Calculated properties

According to PET-OMat-S (machine-learned potential), the (100) facet of PbSe2Sn (space group P4/nmm, #129) (4.3 Å film) has a specific surface energy of 0.2 J m⁻².